First-principles data

* ScAlN₂ (space group #166), under biaxial strain of +1% in the (112̄0) plane: vdW-DF-cx lowest optical phonon at the zone centre (negative if imaginary) 207.3 cm⁻¹
* ZrTi3V2N6 (space group Pmm2), +1.6% biaxial strain in the (001) plane: PBE density of states within about 0.4 eV of the Fermi level 0.601 states/eV per atom